DFT results

| formula | space group | case | expt. | method | remark | result |
|---|---|---|---|---|---|---|
| α-quartz GeO2 | P3121 | Al on Ge's site | - | HSE | not checked against measurements | highest stable charge 3 e; lowest stable charge -1 e |
| rutile TiO<sub>2</sub> | - | ruthenium at an interstitial site, in the growth that favours it most, with chemical potentials relative to the elements of 0 eV for Ru | - | r2SCAN with HSE06 band edges + a polaron self-interaction correction | a lower state may be missing; not checked against measurements | formation energy with Fermi level at valence band top (charge +1) 0.31 eV |
| gas-phase dipolar dissociation e⁻ + WOCl<sub>4</sub>(C<sub>2</sub>H<sub>4</sub>) → WOCl<sub>4</sub>⁻ + C<sub>2</sub>H<sub>4</sub>⁺ + e⁻ | - | - | - | B2GP-PLYP-D3(BJ)//ωB97X-D3(BJ) | not checked against measurements | thermochemical threshold energy at 0 K 7.10 eV |
| amorphous Si3N4 with 4.3 NH2 and 4.3 NH per nm², carrying the product of Mo(CO)6 → Mo(CO)5* + CO | - | reaction Mo(CO)5* + H2 → Mo(CO)4(H2)* + CO, 1.16 nm² cell | - | r2SCAN+rVV10 | not checked against measurements; its edge-sharing tetrahedra may be unusually reactive; one patch of a glass that a learned potential made; the slab has a lower form | reaction energy (from the separated reactants to the adsorbed products) 0.86 eV; reaction energy (from the separated reactants to the separated products) 1.09 eV; desorption energy of the gaseous product 0.23 eV |
| amorphous In-Zn oxide (In:Zn = 5:1) | - | In atom (neighbours O at 2.12, 2.17, 2.20, 2.24, 2.26 and 2.34 Å; nearest metal Zn at 3.09 Å; 5.13 Å from the defect) at an O vacancy (charge +1; the missing O was bonded to 3 In; nearest metals In at 2.1 Å, In at 2.5 Å, In at 2.6 Å, In at 3.1 Å and In at 3.3 Å) | - | HSE06 on r2SCAN geometries | not checked against measurements; a learned potential made the glass; it may ionize in a larger cell; this method's Ga and In couplings were 30 to 70% too small in two measured radicals; the isotropic part lacks core polarization; this form is never the stable one in HSE06 | isotropic ¹¹⁵In hyperfine coupling 262 MHz; principal ¹¹⁵In hyperfine value (smallest in size) 259 MHz; principal ¹¹⁵In hyperfine value (middle in size) 259 MHz; principal ¹¹⁵In hyperfine value (largest in size) 268 MHz |
| interstitial H in a non-crystalline In-Ga-Zn mixed oxide (In:Ga:Zn = 2:3:1 by moles of metal) | - | 174-atom sample no. 1, Fermi level at the conduction band minimum, against ½H2 | - | HSE | a learned potential made the glass; the activation energy is too high, to judge by measurements | lowest formation energy plus long-range migration barrier (charge +1) 0.55 eV |
| low-density non-crystalline InGaZnO<sub>4</sub> (mass density 5.24 g/cm³) | - | In atom (neighbours O at 2.09, 2.10, 2.15, 2.28, 2.34 and 2.40 Å; nearest metal Zn at 3.17 Å; 2.78 Å from the defect) at interstitial H (charge +1; as a hydroxyl; nearest metals Zn at 2.5 Å, Zn at 2.5 Å, In at 2.8 Å, In at 2.8 Å and Ga at 2.9 Å) | - | r²SCAN | not checked against measurements; a learned potential made the glass; includes a lasting rearrangement of the glass; without the cell's charged background, about 0.2 eV higher per unit of positive charge; with the core hole its sign may differ | initial-state In 1s binding-energy shift (relative to its element's mean in the defect-free film) 0.27 eV; initial-state In 1s binding-energy shift (relative to the same atom without the defect) 0.34 eV |
| TS1 for Ge–Si bond cleavage in Ge(OH)<sub>3</sub>-SiH<sub>3</sub> (SiGe cluster model) by aqueous OH⁻ | - | 3 further explicit waters, etchant at 1 mol/L, associative path; at this point: Ge-O forms | - | B3LYP-D4/C-PCM | - | Ge-Si distance (bond to the leaving group) 2.379 Å; magnitude of the imaginary frequency 72 cm-1; Ge-O distance (forming bond) 2.743 Å; angle between the forming bond and the bond to the leaving group 73 degrees |
| gaseous MoO(OEt) | - | name: ethoxooxomolybdenum | - | ωB97M-V//ωB97X-D3(BJ) | - | Mo 5s share of the orbital emptied by vertical ionization 49 %; Mo 4d share of the orbital emptied by vertical ionization 29 %; O 2p share of the orbital emptied by vertical ionization 15 %; share of the orbital emptied by vertical ionization that lies outside the free atoms' occupied shells 7 %; root-mean-square radius of the orbital emptied by vertical ionization 1.7 Å |
| EI fragmentation SiF<sub>2</sub>(NCO) + e⁻ → [NCO]⁺ + SiF<sub>2</sub> + 2e⁻ (gas phase) | - | - | - | PBE0-D3(BJ)//ωB97X-D3(BJ) | not checked against measurements | thermochemical threshold energy at 0 K 14.86 eV |
| gas-phase dissociative ionization e⁻ + PH(iPr) → P(iPr)⁺ (rearranged) + H + 2 e⁻ | - | - | - | r2SCAN-D4//ωB97X-D3(BJ) | not checked against measurements | thermochemical threshold energy at 0 K 11.09 eV |
| beta-MoB<sub>2</sub> | - | - | MoB2 (hexagonal, P6/mmm): formation enthalpy = -96.3 kJ/mol (298 K) | r2SCAN+rVV10//rev-vdW-DF2 | not checked against measurements | formation energy -0.46 eV/atom |